crystal & symmetry & case & functional & remark & result \\
\hline
monoclinic SnGe$_{10}$Si & Pm & +1.5% shear strain between [001] and [010] & LDA & - & density of states N(E) averaged over approximately E$_{F}$ ± 0.4 eV 0.058 states/eV per atom; E(ε) − E(0) 0.683 meV/atom; σ$_{shear}$ 0.638 GPa \\
trigonal Zr$_{3}$CN$_{2}$ & P-3m1 & +2.25% uniaxial strain along [1-100], other dimensions held & PBE & - & theoretical band-gap energy 0.0 eV \\
tetragonal SiWO$_{5}$ & I4mm & at 6 GPa & PBE+D3(BJ)+SOC & doubtful & average electron effective mass 1.02 mₑ \\
trigonal ordered W$_{0.5}$Mo$_{0.5}$SSe & P3m1 & +3% biaxial strain in the (0001) plane, other dimensions held & PBE+D3(BJ) & - & ⟨d$_{NN}$⟩ 2.471 angstrom; minimum first-shell distance around W 2.435 angstrom; distance from tungsten to the furthest atom in its first coordination sphere 2.550 angstrom \\